{"compound": "LaWO₄Cl", "space_group": "Pnma", "method": "r²SCAN shifted to the HSE06 gap", "a-axis refractive index at 589 nm": 2.10, "refractive index nb at 589 nm": 2.05, "RI at 589 nm (along c)": 2.09}
{"compound": "Na2Sr3Br8", "space_group": "C2/m", "method": "r²SCAN+rVV10", "electron DOS effective mass [m_e]": 0.36, "300 K effective density of conduction-band states NC [cm^-3]": 5.5e+18, "energy of the next conduction band above the lowest one [eV]": 0.51, "hole effective mass mp* [m_e]": 2.9, "DOS effective mass m*_DOS (holes) [m_e]": 3.8, "effective density of states in the valence band at 300 K [cm^-3]": 1.8e+20}
{"compound": "Pd₅Ga", "space_group": "C2/m", "method": "r2SCAN meta-GGA", "per-atom electron population of the occupied Pd(4d) states": 9.3, "centroid of the occupied Pd 4d PDOS (EF = 0) [eV]": -2.61, "per-atom electron population of the occupied Ga(4s) states": 1.1, "centroid of the occupied Ga 4s PDOS (EF = 0) [eV]": -7.13, "per-atom electron population of the occupied Ga(4p) states": 2.0, "centroid of the occupied Ga 4p PDOS (EF = 0) [eV]": -3.85}
{"compound": "ZrAgZn₂", "space_group": "Fm3̄m", "method": "r2SCAN meta-GGA", "elastic modulus c11 [GPa]": 152, "elastic modulus c12 [GPa]": 96.0, "elastic modulus c44 [GPa]": 58.9}